r2SCAN+rVV10 predicts that a surface O atom (bonded to Ga, and to Hf of the adsorbate; 0.1 Å below the adsorbate-free surface's top heavy atom) beside reacted HfCp(NMe2)3 (turned into C11H25HfN3 (with H2 from the slab, on O)) on hydroxylated β-Ga2O3(010) surface with 5.8 terminal and 5.8 bridging OH groups per nm² (coverage 0.73 per nm²) (remark: other products may be lower) has a bond length d(O-Ga) of 1.86 Å and a r(O_surf–Hf_ads) of 1.94 Å.